Simulation summary

compound & space group & system & functional & remark & result \\
\hline
2H-aluminium nitride & - & Li_Al–Ti_Al complex, charge 0, spin 1/2, about Cs symmetry, nucleus: N with 4 Al at 1.89 to 1.90 Å, 2.89 Å from the atom with the most spin & r2SCAN on HSE06 geometries & - & e²Qq/h (¹⁴N) 0.21 MHz; spin-up minus spin-down electron count in the atom's Voronoi cell 0.047 electrons \\
wurtzite gallium mononitride & No. 186 & Mg_Ga–P_N complex, charge 0, spin 1/2, about C3v symmetry, nucleus: N with 4 Ga at 1.95 to 1.96 Å, 3.26 Å from the atom with the most spin, mean of 3 alike & r2SCAN on HSE06 geometries & - & e²Qq/h (¹⁴N) 0.37 MHz; spin-up minus spin-down electron count in the atom's Voronoi cell 0.050 electrons \\
cubic boron nitride & - & C_N–S_N complex, charge +1, spin 1/2, about Cs symmetry, nucleus: N with 4 B at 1.53 to 1.59 Å, 2.57 Å from the atom with the most spin, mean of 2 alike & r2SCAN on HSE06 geometries & the sign means little, as η is near 1 & e²Qq/h (¹⁴N) 0.49 MHz \\